[PBEsol] MnLaAs (space group P4/nmm), (100) slab, 8.0 Å thick film: density of states within about 0.2 eV of the Fermi energy = 0.900 states/eV per atom, spin polarisation near the Fermi level = -15.69 %, largest single-site spin moment (m_max) = 1.797 μ_B
[PBEsol] FeMn2Ge (space group Ama2), (100) slab, 8.2 Å thick film: mean distance to the closest neighbouring atom = 2.423 Å, vertical distance between the film's topmost and bottommost nuclei = 6.538 Å, shortest interatomic distance = 2.353 Å
[PW91] Ge3Si (space group P3m1), (11-20) slab, slab thickness 11.9 Å, H-passivated: E_vac − E_CBM = 3.54 eV
[r²SCAN] CdMg4Se5 (space group Cm), neutral Mg monovacancy (site 3 of 4), supercell of 30 atoms: average nearest-neighbor outward relaxation at the defect site = 0.031 Å, maximum host-atom displacement Δr_max = 0.045 Å
[LDA] In2BrI (space group Amm2), (010) slab, 9.3 Å thick film: surface energy = 0.23 J/m^2
[r²SCAN] Nb3TaN4 (space group Pmm2), neutral Nb monovacancy (site 3 of 3), supercell of 32 atoms: density of states within about 0.4 eV of the Fermi energy = 0.246 states/eV per atom
[PBE] Sc2InAlN4 (space group Cm), neutral Al-on-Sc antisite (site 1 of 2), 32-atom cell, from the pure elements: energy of formation = 1.90 eV
[optB88-vdW] TaTiSi4 (space group F222), In incorporated on the Si sublattice (10-fold site), 1 of 24 replaced (remark: doubtful: it includes the strain energy of another functional's geometry): substitutional energy = 1.51 eV